orthorhombic GaAu₄La (space group #63); r2SCAN; mean Bader charge (La): 1.72 e; mean Bader charge (Au): -0.56 e; mean Bader charge (Ga): 0.52 e
tetragonal Mg₂ScY (space group #123); r2SCAN; mean Bader charge (Y): 1.00 e; mean Bader charge (Sc): 0.88 e; mean Bader charge (Mg): -0.94 e
BiF5 (space group C2/c); r2SCAN+rVV10; mean Bader charge (Bi): 2.99 e; mean Bader charge (F): -0.60 e
CaNi2RhGa4 (space group R-3m); r2SCAN; mean Bader charge (Ca): 1.38 e; mean Bader charge (Ni): -0.41 e; mean Bader charge (Rh): -0.75 e; mean Bader charge (Ga): 0.05 e